First-principles data

We ran r²SCAN+rVV10 on methoxo(methyl)bis(methylcyclopentadienyl)hafnium adsorbed on a full inhibitor layer of 3-hexyne (bound by hexyne → C6H9* + ½ H2; 3.2 per nm²) on bare Ru(0001) slab (in-plane cell area 1.57 nm²) and found that its shortest distance from the molecule's H to an inhibitor's H is 2.05 Å, its height of the precursor's Hf above the undisturbed layer's top heavy atom is 3.1 Å and its net Bader charge of the adsorbed molecule is 0.00 e.